Ba<sub>2</sub>CuO<sub>3</sub> [Immm, no. 71], Be atom occupying a Cu lattice site (Be<sub>Cu</sub>), substituted fraction x = 1/5 by r²SCAN+SOC (remark: doubtful: a missing or small moment may come from starting with too little spin, or none) -> DOS within ~0.4 eV of E<sub>F</sub> 0.061 states/eV per atom
Co2Al5 [P63/mmc] by DFT (r2SCAN) -> DOS within ~0.4 eV of E<sub>F</sub> 0.256 states/eV per atom
WTi<sub>5</sub>C<sub>4</sub>Si<sub>2</sub> [P3m1, no. 156], Ga atom occupying a Si lattice site (Ga<sub>Si</sub>) (next to 6 Ti), substituted fraction x = 1/8 by DFT (r2SCAN) -> DOS within ~0.4 eV of E<sub>F</sub> 0.290 states/eV per atom
ScAg<sub>3</sub>Zn<sub>2</sub> [P6<sub>3</sub>/mmc, no. 194] by DFT (r2SCAN) -> DOS within ~0.4 eV of E<sub>F</sub> 0.475 states/eV per atom
LaCu<sub>2</sub>Sb<sub>2</sub>Se<sub>2</sub>O<sub>4</sub> [Fmmm, no. 69], Ni atom occupying a Cu lattice site (Ni<sub>Cu</sub>), substituted fraction x = 1/6 by rVV10 (remark: doubtful: it relaxed to a cell whose proportions differ from the given one's by over 8%) -> DOS within ~0.4 eV of E<sub>F</sub> 0.363 states/eV per atom, electron spin polarization in an energy window around E<sub>F</sub> -6.06 %, total spin magnetic moment of the cell 0.829 μ_B, maximum atom-resolved spin moment 0.529 μ_B
PtPdAg<sub>14</sub> [Amm2, no. 38], neutral vacancy on the Ag sublattice (V<sub>Ag</sub>) (site 4 of 7), simulation box of 32 atoms by HSE03 -> DOS within ~0.4 eV of E<sub>F</sub> 0.264 states/eV per atom
ordered ZrSb<sub>0.5</sub>P<sub>0.5</sub> [P6<sub>3</sub>/mmc, no. 194], Hf atom occupying a Zr lattice site (Hf<sub>Zr</sub>), substituted fraction x = 1/16 by DFT (r2SCAN) -> DOS within ~0.4 eV of E<sub>F</sub> 0.288 states/eV per atom
hP12-WB<sub>2</sub>, Te atom occupying a B lattice site (Te<sub>B</sub>) (site 2 of 3), substituted fraction x = 1/32 by SOGGA -> DOS within ~0.4 eV of E<sub>F</sub> 0.303 states/eV per atom
TiMo3Te8 [Pmm2] by rVV10 -> DOS within ~0.4 eV of E<sub>F</sub> 0.478 states/eV per atom
TiNb<sub>3</sub> [Fm-3m, no. 225] by DFT (LDA) -> DOS within ~0.4 eV of E<sub>F</sub> 1.667 states/eV per atom
Sc<sub>2</sub>ZrAl<sub>6</sub> [P6/mmm, no. 191], Hf atom occupying a Zr lattice site (Hf<sub>Zr</sub>), substituted fraction x = 1/6 by hybrid DFT (HSE06) -> DOS within ~0.4 eV of E<sub>F</sub> 0.296 states/eV per atom
Cu3AsS4 [P-43m] by DFT-PBEsol -> DOS within ~0.4 eV of E<sub>F</sub> 0.384 states/eV per atom
Ag<sub>9</sub>ZnIn<sub>2</sub> [P4/mmm, no. 123], neutral vacancy on the In sublattice (V<sub>In</sub>), simulation box of 24 atoms by HSE03 -> DOS within ~0.4 eV of E<sub>F</sub> 0.255 states/eV per atom
Sc<sub>4</sub>BiAs<sub>2</sub> [P2<sub>1</sub>/m, no. 11], Pb atom occupying a Bi lattice site (Pb<sub>Bi</sub>), substituted fraction x = 1/4 by HSE03 -> DOS within ~0.4 eV of E<sub>F</sub> 0.482 states/eV per atom
Ba<sub>4</sub>SrSn<sub>3</sub>O<sub>12</sub> [Im-3m, no. 229], neutral vacancy on the Ba sublattice (V<sub>Ba</sub>), simulation box of 40 atoms by DFT (r2SCAN) -> DOS within ~0.4 eV of E<sub>F</sub> 0.861 states/eV per atom
HfZrV<sub>2</sub>C<sub>3</sub>N [P2/m, no. 10] by optB86b-vdW (remark: doubtful: the cells may differ in a second way, such as a distortion that only some of them made, so their differences needn't come from the stated change) -> DOS within ~0.4 eV of E<sub>F</sub> 0.415 states/eV per atom
Mg<sub>4</sub>Ir<sub>2</sub>GeSi [P-6m2, no. 187] by DFT-PBEsol -> DOS within ~0.4 eV of E<sub>F</sub> 0.278 states/eV per atom
CoAuSn2 [P-3m1], Cu substituting for Au, 25% Cu by DFT (r2SCAN) -> DOS within ~0.4 eV of E<sub>F</sub> 0.574 states/eV per atom
W3Mo13 [Amm2], neutral Mo vacancy (site 2 of 7), 32-atom cell by r²SCAN+SOC (remark: doubtful) -> DOS within ~0.4 eV of E<sub>F</sub> 0.545 states/eV per atom
YZrZn<sub>4</sub> [F-43m, no. 216], neutral vacancy on the Zn sublattice (V<sub>Zn</sub>), simulation box of 24 atoms by DFT (LDA) -> DOS within ~0.4 eV of E<sub>F</sub> 0.970 states/eV per atom
Co<sub>6</sub>Al<sub>5</sub>Ge [Cmmm, no. 65] by DFT (LDA) -> DOS within ~0.4 eV of E<sub>F</sub> 0.617 states/eV per atom, electron spin polarization in an energy window around E<sub>F</sub> 5.48 %, maximum atom-resolved spin moment 0.136 μ_B
Ag<sub>2</sub>GeSiTe<sub>4</sub> [Fmm2, no. 42], Sn atom occupying a Si lattice site (Sn<sub>Si</sub>), 25% Sn-doped by hybrid DFT (HSE06) -> DOS within ~0.4 eV of E<sub>F</sub> 0.190 states/eV per atom
Ta<sub>2</sub>MoN<sub>3</sub> [P-6m2, no. 187] by revTPSS -> DOS within ~0.4 eV of E<sub>F</sub> 0.343 states/eV per atom
Ag6InSb [P4/mmm], neutral In interstitial, 32-atom cell by DFT (LDA) -> DOS within ~0.4 eV of E<sub>F</sub> 0.280 states/eV per atom
CaLa<sub>2</sub>Zn<sub>3</sub> [P4/mmm, no. 123], neutral vacancy on the Zn sublattice (V<sub>Zn</sub>) (next to 8 La), simulation box of 24 atoms by DFT-PBEsol -> DOS within ~0.4 eV of E<sub>F</sub> 0.876 states/eV per atom
Ba<sub>2</sub>Au<sub>4</sub>Ga<sub>3</sub>Sb [P-4m2, no. 115] by r²SCAN+SOC -> DOS within ~0.4 eV of E<sub>F</sub> 0.457 states/eV per atom
Ti<sub>3</sub>Pt<sub>2</sub>PdZn<sub>2</sub>Al [Amm2, no. 38] by AM05 -> DOS within ~0.4 eV of E<sub>F</sub> 0.669 states/eV per atom
AuAg [P-3m1, no. 164], neutral vacancy on the Ag sublattice (V<sub>Ag</sub>), simulation box of 36 atoms by DFT-PBEsol (remark: doubtful) -> DOS within ~0.4 eV of E<sub>F</sub> 0.337 states/eV per atom
D022 NbAl<sub>3</sub>, Zn atom occupying a Nb lattice site (Zn<sub>Nb</sub>), substituted fraction x = 1/9 by DFT (r2SCAN) -> DOS within ~0.4 eV of E<sub>F</sub> 0.200 states/eV per atom
Mn<sub>2</sub>FeCo [I4/mmm, no. 139] by DFT-PBEsol (remark: doubtful: the cells may be in different spin or electronic states, so their differences needn't come from the stated change) -> DOS within ~0.4 eV of E<sub>F</sub> 1.259 states/eV per atom, electron spin polarization in an energy window around E<sub>F</sub> 22.23 %, maximum atom-resolved spin moment 1.142 μ_B
Ti<sub>2</sub>V<sub>2</sub>C<sub>3</sub>N [R-3m, no. 166] by DFT (r2SCAN) -> DOS within ~0.4 eV of E<sub>F</sub> 0.432 states/eV per atom
MgSc2Sn2 [P4/mbm], neutral Sc-on-Sn antisite, 30-atom cell by WC -> DOS within ~0.4 eV of E<sub>F</sub> 0.683 states/eV per atom